First-principles data

Within HSE06-D3(BJ)//r2SCAN+rVV10, the etch step (*Si)SiH3 → *SiH + SiH2(g) (SiH2 leaving; once the site has reacted with 2 H2) on (100) surface of Si₀.₅Ge₀.₅ in the 2×1 reconstruction with one H at each end of every dimer (Si with initial-state bonds to H at 1.48, 1.48 and 1.49 Å and to Si at 2.35 Å, 1.48 Å and 2.35 Å bonds cleaving, in a 1.22 nm² cell) (remark: r2SCAN+rVV10 missed its lab check on barriers; one random arrangement of the alloy; the products lie above the transition state; the saddle covers only part of the step) is found to have an activation barrier of 1.75 eV and an overall barrier (largest rise from any state to a later one, desorption included) of 2.85 eV.

The etch step (*Ge)(*GeH)2Ge• + CCl4(g) → (*Ge)(*GeH)2GeCl + CCl3(g) (the dangling bond taking Cl from CCl4) on H-terminated Ge(110) (one H per surface Ge atom) (computational cell spanning 1.36 nm² in the surface plane) was studied in r2SCAN+rVV10 (remark: this method missed its lab check on barriers; semilocal DFT tends to lower or remove radicals' barriers), where its activation barrier (from the adsorbed state) equals 0.00 eV, its transition-state energy (relative to the separated reactants) equals -0.34 eV, its reverse barrier (from the adsorbed products) equals 0.92 eV and its overall barrier (largest rise from any state to a later one, desorption included) equals 0.26 eV.

Within HSE06-D3(BJ)//r2SCAN+rVV10 with a ωB97M-V cluster correction, the etch step (*N)2(*NH)SiH + H2O(g) → (*N)2SiH(OH)···*NH2 (H2O adding across the Si-N back bond (to *NH)) on (0001) surface of β-Si₃N₄ terminated by NH₂ (6.0 nm⁻²) and NH (6.0 nm⁻²) (computational cell spanning 1.50 nm² in the surface plane) (remark: r2SCAN+rVV10 missed its lab check on barriers) is found to have an activation barrier (from the adsorbed state) of 1.85 eV.

The reaction C2H5* + H* → C2H6(g) (recombinative desorption) at two top atoms that face each other across a trough (In-C2H5 and N-H) on otherwise uncovered (10-10) surface of InN (cell cross-section 1.61 nm² parallel to the surface) was studied in RPBE//r2SCAN+rVV10 (remark: r2SCAN+rVV10 missed its lab check on barriers), where its activation barrier (largest rise from a minimum to a saddle) equals 1.71 eV and its reverse barrier (from the adsorbed products) equals 0.89 eV.

Within ωB97M-V//r2SCAN+rVV10, the reaction O-H* + TiF4 → O-TiF3* + HF (first ligand exchange) on anatase TiO₂(001) ALD starting surface with 4.7 terminal hydroxyls (OH) per nm² (cell cross-section 1.28 nm² parallel to the surface) (remark: r2SCAN+rVV10 missed its lab check on barriers; the saddle covers only part of the step) is found to have an activation barrier (from the adsorbed state) of 0.59 eV, a transition-state energy (relative to the separated reactants) of -0.48 eV, a reverse barrier (from the adsorbed products) of 0.15 eV and an overall barrier (largest rise from any state to a later one, desorption included) of 0.77 eV.

The reaction H2S(g) → SH* + H* (dissociative adsorption; SH goes to the Al atom and H to the Sb atom) at two bonded surface atoms (bare Al and bare Sb) on AlSb(110) clean surface (cell cross-section 1.61 nm² parallel to the surface) was studied in HSE06-D3(BJ)//r2SCAN+rVV10 (remark: r2SCAN+rVV10 missed its lab check on barriers), where its activation barrier (from the adsorbed state) equals 0.97 eV, its transition-state energy (relative to the separated reactants) equals -0.14 eV and its reverse barrier equals 0.74 eV.

The etch step (*O)SiF3 + HF(g) + H2O(g) → *OH + H2O(g) + SiF4(g) (HF breaking the last Si-O back bond, with H2O as the proton's relay; once the site has reacted with 2 HF) on amorphous SiO2 with 1.4 free OH per nm² (at the Si that starts bonded to F at 1.56, F at 1.57, F at 1.58 and O at 1.59 Å, whose 1.59 Å bond breaks, 1.45 nm² cell) was studied in RPBE//r2SCAN+rVV10 (remark: r2SCAN+rVV10 missed its lab check on barriers; a higher saddle may lie on the way; one patch of a glass that a learned potential made; one site of one small amorphous model; the barrier may be largely the molecule's release from another site; the saddle covers only a later part of the step; the surface is metastable, as it has a lower form), where its activation barrier (from the adsorbed state) equals 1.45 eV and its overall barrier (largest rise from any state to a later one, desorption included) equals 1.45 eV.

Within HSE06-D3(BJ)//r2SCAN+rVV10, the reaction O-H* + SiMe3(NMe2) → O-SiMe3* + HNMe2 (first ligand exchange) on hydroxylated rutile SnO₂ (110) surface with terminal and bridging OH densities of 4.7 and 4.7 nm⁻² respectively (cell cross-section 1.29 nm² parallel to the surface) (remark: r2SCAN+rVV10 missed its lab check on barriers; a barrierless path may exist; a higher saddle may lie on the way; a lower path may exist; sensitive to the slab's thickness; the saddle covers only a later part of the step) is found to have an activation barrier (largest rise from a minimum to a saddle) of 0.70 eV.